Calculated properties

r2SCAN+rVV10 predicts that Ba8PtS3I4 (space group R-3m) has a convex hull distance ΔE_hull of 17 meV per atom, an atomization energy per atom of 4.28 eV per atom, a D(EF) of 0.45 per eV per atom, a γ_band of 17.1 mJ/(mol K²), a density ρ of 5.22 g/cm^3 and a SOC-corrected formation energy of -1.835 eV per atom.
r2SCAN+U predicts that CoCuAgF6 (space group P-31c) has an average volume per atom of 12.9 Å³ per atom.
r2SCAN gives IrRhSr2O8 (space group P-1) a zz component of the Ir electric-field-gradient tensor in its principal axis system of -19.4 ×10²¹ V/m², an EFG asymmetry parameter η at the Ir site of 0.37, a magnitude of the Ir quadrupole coupling constant of 383 MHz and a highest Ir NQR frequency of 196 MHz.
r2SCAN+rVV10 gives Pb2AuBr6 (space group P21/c) a zz component of the Au electric-field-gradient tensor in its principal axis system of -4.44 ×10²¹ V/m², an EFG asymmetry parameter η at the Au site of 0.64, a magnitude of the Au quadrupole coupling constant of 58.8 MHz and a highest Au NQR frequency of 31.3 MHz.
r2SCAN predicts that amorphous Nb2O5 on monolayer WS2 (remark: a learned potential made the glass; this method failed its lab check) has an insulator density of 3.874 g/cm^3 and a relative permittivity of the insulating film at optical frequencies of 4.144.
r2SCAN gives HgPbCaO4 (space group P2/m) a zz component of the Hg electric-field-gradient tensor in its principal axis system of 12.2 ×10²¹ V/m² and an EFG asymmetry parameter η at the Hg site of 0.94.
r2SCAN gives AuCuSe4 (space group P2/c) a zz component of the Au electric-field-gradient tensor in its principal axis system of 22.2 ×10²¹ V/m² and an EFG asymmetry parameter η at the Au site of 0.40.
r2SCAN gives In5IrRh4 (space group P4/mmm) a zz component of the Ir electric-field-gradient tensor in its principal axis system of 3.92 ×10²¹ V/m², an EFG asymmetry parameter η at the Ir site of 0.00, a magnitude of the Ir quadrupole coupling constant of 77.4 MHz and a highest Ir NQR frequency of 38.7 MHz.
r2SCAN + spin-orbit coupling gives Pt5Ni2V (space group Pbam) a magnetocrystalline anisotropy energy per unit volume of 0.20 MJ/m³ and an E_MCA of 0.047 meV per magnetic atom.
r2SCAN predicts that the Mössbauer signal from 193Ir nuclei in Pt2IrLa4 (space group C2/m) has a ΔEQ(Ir) of -2.00 mm/s, a zz component of the Ir electric-field-gradient tensor in its principal axis system of -11.9 ×10²¹ V/m² and an EFG asymmetry parameter η at the Ir site of 0.77.
r2SCAN + spin-orbit coupling gives MnBi6Te10 (space group R-3m) a m_orb(Mn) for M ∥ c of 0.025 μ_B and an orbital moment per Mn atom (M ∥ a) of 0.022 μ_B.
r2SCAN with HSE06 band edges gives Si_Nb in B-Nb2O5 (space group C2/c) (in the growth environment that most promotes this defect) an E_f(q = +3, EF = E_VBM) of -1.96 eV, an E_f(q = +2, EF = E_VBM) of 0.56 eV, an E_f(q = +1, EF = E_VBM) of 2.01 eV, an E_f(q = 0, EF = E_VBM) of 3.31 eV and an E_f(q = -1, EF = E_VBM) of 4.54 eV.
HSE06 + spin-orbit coupling predicts that electrons in LaAuSb2 (space group P4/nmm) has a Seebeck coefficient (1e+18 cm⁻³ doping, 600 K) of -21 uV/K, a Seebeck coefficient (1e+19 cm⁻³ doping, 600 K) of -21 uV/K, a Seebeck coefficient (1e+20 cm⁻³ doping, 600 K) of -19 uV/K and a Seebeck coefficient (1e+21 cm⁻³ doping, 600 K) of -7 uV/K.
r2SCAN + spin-orbit coupling gives Pd14CrMg (space group P4/mmm) a m_orb(Cr) for M ∥ c of 0.030 μ_B and a Cr orbital magnetic moment (spin quantization axis along [110]) of 0.034 μ_B.
r2SCAN + spin-orbit coupling gives FeSc6Te2 (space group P-62m) a m_orb(Fe) for M ∥ c of 0.048 μ_B and an orbital moment per Fe atom (M ∥ a) of 0.042 μ_B.
r2SCAN+U shifted to the HSE06 gap predicts that V2TiLi3O6 (space group P-1) has an α at 589 nm (direct transitions only) of 29 per μm.
r2SCAN gives Al3Au2Sc3 (space group P-62m) a magnitude of the Au quadrupole coupling constant of 208 MHz and a highest Au NQR frequency of 104 MHz.
r2SCAN+rVV10 predicts that the hexagonal MoS2 (0001)/rhombohedral BiAlO3 (11-20) interface has a work of separation per unit area of 0.28 J/m2, a shortest distance across the interface of 3.26 Å and an interface dipole of 0.06 eV.
r2SCAN + spin-orbit coupling gives SnFe3Mg2 (space group R-3m) a m_orb(Fe) for M ∥ c of 0.052 μ_B and an orbital moment per Fe atom (M ∥ a) of 0.073 μ_B.
r2SCAN + spin-orbit coupling gives Sb2S3 (space group P-1) a thermopower of the undoped material at 900 K assuming DOS-proportional scattering of -816 uV/K.
r2SCAN+D4 gives ZrCl3 (space group P6_3/mcm) a theoretical bandgap energy of 0.23 eV.
HSE06 gives a Vac_Al-Sr_La pair in rhombohedral AlLaO3 (space group R-3c) (remark: the host may rearrange around Sr_La–v_Al(+1); a lower state of Sr_La–v_Al(+1) may be missing; the host may rearrange around Sr_La–v_Al(0); a level of Sr_La–v_Al may be missing) a charge-state transition level (+/0) referenced to the VBM of 0.75 eV and a charge-state transition level (+/0) under the CBM of 4.72 eV.
r2SCAN predicts that the Mössbauer signal from 197Au nuclei in Au2IrY3 (space group P4/mmm) has a ΔEQ(Au) of 0.04 mm/s, a zz component of the Au electric-field-gradient tensor in its principal axis system of 0.39 ×10²¹ V/m² and an EFG asymmetry parameter η at the Au site of 0.00.
r2SCAN predicts that a neutral Ti vacancy in TiSnO4 (space group I41md) (Ti-rich) has a formation enthalpy of 14.98 eV.
r2SCAN + spin-orbit coupling gives Fe3Sc2Si (space group Amm2) a magnetocrystalline anisotropy energy per unit volume of 0.43 MJ/m³, an E_MCA of 0.078 meV per magnetic atom, an anisotropy field of 1.5 T, a κ (magnetic hardness) of 1.05 and a BH_max limit of 96 kJ/m³.
r2SCAN+rVV10 gives AuNaH3 (space group P-1) a zz component of the Au electric-field-gradient tensor in its principal axis system of -87.7 ×10²¹ V/m² and an EFG asymmetry parameter η at the Au site of 0.02.
r2SCAN gives Cd2OS (space group Cmc2_1) a square root of the per-axis mean-square displacement (MSD) of Cd at 0 K of 0.044 Å, a square root of the per-axis mean-square displacement (MSD) of O at 0 K of 0.060 Å and a square root of the per-axis mean-square displacement (MSD) of S at 0 K of 0.055 Å.
r2SCAN with HSE06 band edges gives Ba_Sb in BaSbO2Cl (space group Cmcm) (in the growth environment that most promotes this defect) (remark: further charges may be stable) a midgap formation energy of 0.93 eV.
GW (G₀W₀@r2SCAN) predicts that cubic FeS2 has a theoretical bandgap energy of 1.02 eV.
r2SCAN gives the Mössbauer signal from 193Ir nuclei in IrZr4 (space group I4/m) a ΔEQ(Ir) of 1.53 mm/s, a zz component of the Ir electric-field-gradient tensor in its principal axis system of 9.89 ×10²¹ V/m² and an EFG asymmetry parameter η at the Ir site of 0.00.
r2SCAN predicts that Ba3Si6O9N4 (space group P3) (remark: signs depend on the cell's orientation) has a SHG coefficient d22 of -0.36 pm/V, a SHG coefficient d11 of 0.27 pm/V, a SHG coefficient d31 of -0.11 pm/V and a SHG coefficient d33 of -0.06 pm/V.
r2SCAN predicts that IrSrBN (space group P4/nmm) has a zz component of the Ir electric-field-gradient tensor in its principal axis system of 14.9 ×10²¹ V/m² and an EFG asymmetry parameter η at the Ir site of 0.00.